Simulation summary

Crystal	Symmetry	Case	Functional	Mean outward shift of the defect site's first shell of neighbours [Å]	Largest shift of a host atom [Å]
orthorhombic ordered Ga0.5Al0.5P	Pmm2	neutral Ga vacancy defect (v_Ga) (site 2 of 2), simulation box of 48 atoms	r²SCAN	-0.023	0.040
trigonal ordered SnS1.5Te0.5	P3m1	neutral Te vacancy defect (v_Te), simulation box of 24 atoms	r2SCAN+D3(BJ)	-0.037	0.160
triclinic Al4 Nb2 Ni3 Ru3	P1	neutral Ni antisite on the Ru site (Ni_Ru) (site 2 of 3), simulation box of 36 atoms	r²SCAN	-0.017	0.099
tetragonal Al6 As7 Ga1	I-4m2	neutral As vacancy defect (v_As) (site 1 of 4), simulation box of 28 atoms	r²SCAN	-0.161	0.863
monoclinic ordered Sn0.5Ge0.5	P21	neutral Sn vacancy defect (v_Sn) (site 3 of 3), simulation box of 24 atoms	PBEsol	-0.108	0.920
CsCl-type LaIn	Pm-3m	neutral La vacancy defect (v_La), simulation box of 32 atoms	r²SCAN	-0.068	0.121
ZrAgZnSn	Pmmm	neutral Zr vacancy, 32-atom cell	r²SCAN	-0.094	0.129
rhombohedral Cd2 In1 O6 Sb1	R3	neutral Sb antisite on the Cd site (Sb_Cd) (6-fold site), simulation box of 30 atoms	r²SCAN	-0.055	0.184